Calculated properties

At the HSE06 level, F on O's site in ZrSiO4 in I41/amd (net spin 1 μB at charge 0 and 0 μB at charge -1, in a metastable form at charge 0) (remark: one charge is never the lowest (negative U); such values missed their lab check) shows an emission width at 0 K (hole capture at charge -1) of 0.75 eV.
According to DD-r2SCAN, the N(O)-N(O) complex in monoclinic hafnium dioxide in P2_1/c (O sites: CN = 3 to Hf, d_avg = 2.08 Å, and CN = 3 to Hf, d_avg = 2.08 Å, M = 1 μB (q = +1), 0 μB (q = 0)) (remark: it has rearranged away from the named sites; one charge is never the lowest (negative U); such values missed their lab check) has an emission width at 0 K (electron capture at charge +1) of 0.43 eV.
At the DD-r2SCAN level, the Bi(Si)-Ni(i) complex in silicon (spin-polarized, total moment 0 μB at charge state +1 and 1 μB at charge state 0) (remark: the pair isn't bound at some charges; such values missed their lab check) shows an emission width at 0 K (electron capture at charge +1) of 0.05 eV and an emission width at 0 K (hole capture at charge 0) of 0.06 eV.
At the r2SCAN level, the C(Si)-Ti(Si) complex in β-silicon nitride (overall spin moment 0 μB when the defect charge is -2, 1 μB when it is -3, metastable arrangement when it is -2) (remark: it has rearranged away from the named sites; such values missed their lab check) shows an emission width at 0 K (hole capture at charge -3) of 0.53 eV.
According to r2SCAN, a Se(O) center in monoclinic zirconium oxide in P2_1/c (O sublattice position coordinated by 3 Zr atoms, mean separation 2.09 Å, total spin magnetization 0 μB (charge state 0), 1 μB (charge state -1)) (remark: one charge would lose its carrier to a band; the host also self-traps holes; such values missed their lab check) has an emission width at 0 K (hole capture at charge -1) of 0.48 eV.
At the HSE06 level, a Ge(Hf) center in ordered Hf0.5Zr0.5O2 in Pc (spin-polarized, total moment 1 μB at charge state -1 and 0 μB at charge state -2) (remark: one charge is never the lowest (negative U); the host also self-traps holes; such values missed their lab check) shows an emission width at 0 K (hole capture at charge -2) of 0.58 eV.
According to HSE06, a Se(C) center in cubic carbon in Fd-3m (overall spin moment 1 μB when the defect charge is -1, 0 μB when it is -2, metastable arrangement when it is -1) (remark: such values missed their lab check) has an emission width at 0 K (hole capture at charge -2) of 0.23 eV.
According to HISS, Al on Ge's site in alpha-quartz GeO2 in P3121 (net spin 1 μB at charge 0 and 0 μB at charge -1) (remark: such values missed their lab check) has an emission width at 0 K (electron capture at charge 0) of 0.65 eV.
At the r2SCAN level, interstitial H in cubic BAs in F-43m (net spin 0 μB at charge +1 and 1 μB at charge 0) (remark: such values missed their lab check) shows an emission width at 0 K (electron capture at charge +1) of 0.20 eV.
At the HSE06 level, the Sc(Ga)-N(i) complex in gallium(III) nitride (spin-polarized, total moment 1 μB at charge state 0 and 0 μB at charge state -1) (remark: such values missed their lab check) shows an emission width at 0 K (hole capture at charge -1) of 0.42 eV.
According to r2SCAN, the B(Ga)-V(As) complex in gallium(III) arsenide (overall spin moment 0 μB when the defect charge is +1, 1 μB when it is 0, metastable arrangement when it is 0) (remark: such values missed their lab check) has an emission width at 0 K (hole capture at charge 0) of 0.16 eV.
According to HISS, B on C's site next to Mg on Si's site in 4H-SiC in P63mc (on the hexagonal site of C and the hexagonal site of Si, net spin 0 μB at charge +3 and 1 μB at charge +2, in a metastable form at charge +2) (remark: it has rearranged away from the named sites; the same atoms are lower as another defect; one charge is never the lowest (negative U); such values missed their lab check) has an emission width at 0 K (electron capture at charge +3) of 0.40 eV and an emission width at 0 K (hole capture at charge +2) of 0.43 eV.
At the r2SCAN level, C on O's site in hexagonal La2O3 in P-3m1 (net spin 0 μB at charge +6 and 1 μB at charge +5, in a metastable form at charge +5) (remark: it has rearranged away from the named sites; one charge is never the lowest (negative U); an unsure charge correction; one vibration describes it poorly; the host also self-traps holes; such values missed their lab check) shows an emission width at 0 K (hole capture at charge +5) of 0.37 eV.
According to HSE06, Re on Ti's site in rutile TiO2 in P42/mnm (net spin 1 μB at charge +2 and 2 μB at charge +1, in a metastable form at charge +1) (remark: depends on the cell's size; the host also self-traps holes; such values missed their lab check) has an emission width at 0 K (hole capture at charge +1) of 0.51 eV.
At the HSE06 level, Cd on Ga's site in beta-Ga2O3 in C2/m (on the Ga site with 6 O neighbours at a mean 2.00 Å, net spin 1 μB at charge 0 and 0 μB at charge -1) (remark: such values missed their lab check) shows an emission width at 0 K (electron capture at charge 0) of 0.49 eV.
According to HSE06, O on N's site in Si2N2O in Cmc21 (net spin 1 μB at charge 0 and 0 μB at charge -1, in a metastable form at charge -1) (remark: one charge is never the lowest (negative U); such values missed their lab check) has an emission width at 0 K (hole capture at charge -1) of 0.70 eV.